First-principles data

1. NbW3S7Se (P3m1): DFT-r2SCAN density of states within about 0.4 eV of the Fermi energy 0.202 states/eV per atom